Ti2HfCN2 in P3m1, no. 156, +1.2% biaxial strain parallel to (0001) / PET-OMat-S (machine-learned potential) / atomic volume 11 Å³/atom